[r²SCAN on HSE06 geometries] rutile tin dioxide, substitutional nitrogen on the oxygen site (N_O), charge 0, spin 1/2, about C2v symmetry, nucleus: Sn with 5 O at 2.03 to 2.07 Å and 1 N at 2.10 Å, 2.1 Å from the atom with the most spin (remark: the isotropic part lacks core polarization): isotropic ¹¹⁹Sn hyperfine coupling a = 334 MHz, axial ¹¹⁹Sn hyperfine coupling b (A∥ = a + 2b) = 10.1 MHz